Calculated properties

crystal; case; method; remark; quadrupole coupling C_Q of ¹⁷O [MHz]; field-gradient asymmetry η
InGaZnO₄ in the amorphous phase; "O atom (neighbours Ga at 1.89 Å (which has 5 O), Zn at 2.11 Å (5 O), In at 2.14 Å (5 O), In at 2.29 Å (5 O); 2.58 Å from the defect) at an O vacancy holding one H (charge +1; as H on metal; the missing O was bonded to 3 In and 1 Zn; nearest metals Zn at 1.8 Å, In at 2.2 Å, In at 2.3 Å, In at 2.5 Å and Zn at 3.0 Å)"; HSE06 on r2SCAN geometries; "such values missed their lab check; a learned potential made the glass"; 4.07; 0.42